Task: estimate the linear response in r2SCAN result for the yttrium nickel aluminum germanide Y3NiAl3Ge2 [P-62m].
Answer: electron-phonon coupling parameter λel-ph 0.40

Q: What does DFT (r2SCAN) give for a (103)-oriented surface of molybdenum silicide Mo3Si4 [I4/mmm]?
A: The specific surface energy is 2.50 J/m².

Task: estimate the HSE06+D3 result for LaSbS3 [P21/c].
Answer: calculated Eg^dir 2.40 eV, mass per unit volume 4.96 g/cm3 and ΔE vs. competing phases 49 meV/atom

Task: estimate the DFT (r2SCAN) result for the yttrium boride YB [R-3m].
Answer: r2SCAN resistivity of a square wire of width 8 nm at 300 K, including any spin-orbit correction 47.0 uOhm cm, Drude relaxation time at 300 K (r2SCAN, with any spin-orbit correction) 6.6 fs, Ziman resistivity ρe-ph at T = 77 K 5.55 uOhm cm, r²SCAN intraband plasma frequency with spin-orbit coupling correction, if any 4.16 eV, temperature coefficient of the phonon-limited resistivity at 300 K (r2SCAN, with any spin-orbit correction) 0.399 % per K and resistivity anisotropy ρ_max/ρ_min (r2SCAN, with any spin-orbit correction) 1.53

Task: estimate the DFT-PBEsol result for the silver zinc indium selenide AgZn2InSe4 [I-42m] (temperature: 300).
Answer: κ_lat,c (300 K, BTE, PBEsol) 2.92 W m⁻¹ K⁻¹

Task: estimate the DFT (r2SCAN) result for BiCuOTe [P4/nmm].
Answer: mass per unit volume 8.84 g/cm3, ΔE vs. competing phases 24 meV/atom and energy of cohesion 3.42 eV per atom

Q: What does Boltzmann equation in r2SCAN, with Li's mass set to 39.1 give for KLiTe [P4/nmm] (temperature: 300, mass of: Li, mass: 39.1)?
A: The orientation-averaged phonon thermal conductivity at 300 K from the Boltzmann transport equation using r²SCAN and a modified mass for one element is 1.65 W m⁻¹ K⁻¹, the lattice thermal conductivity along the most conductive direction at 300 K (BTE, r2SCAN, atomic mass of one element changed) is 1.91 W m⁻¹ K⁻¹, the r2SCAN BTE phonon thermal conductivity κph in the direction of poorest heat conduction at 300 K, with one element assigned a different mass is 1.14 W m⁻¹ K⁻¹, the lattice thermal conductivity anisotropy κ_max/κ_min at 300 K with one element's mass changed (BTE, r2SCAN) is 1.66, the κ_lat (avg., isotopically pure, 300 K, r2SCAN-BTE, mass of one element modified) is 1.68 W m⁻¹ K⁻¹ and the mean fractional linewidth ⟨Γ/ω⟩ at T = 300 K from the phonon BTE (r2SCAN, one element assigned a different mass) is 1.94 %.

Task: estimate the DFT (r2SCAN) result for the (10-13) surface of Hf3C2N [P-3m1].
Answer: specific surface energy 2.17 J/m²

Q: What does DFT (r2SCAN) give for a (112)-oriented surface of lanthanum molybdenum oxide La2MoO6 [I41/acd]?
A: The specific surface energy is 0.70 J/m².

Task: estimate the DFT (r2SCAN) result for Sc6SiS5 [C2/m].
Answer: magnetization M 0.00 μ_B/atom

Task: estimate the HSEsol result for the indium tin selenide In4SnSe8 [R3m] (remark: without LO-TO splitting).
Answer: maximum zone-center phonon frequency (no LO-TO splitting) 227 cm-1

Q: What does hybrid DFT (HSE06) give for the copper magnesium aluminum oxide CuMg30AlO32 [P4/mmm]?
A: The mean atomic volume is 9.3 Å3/atom.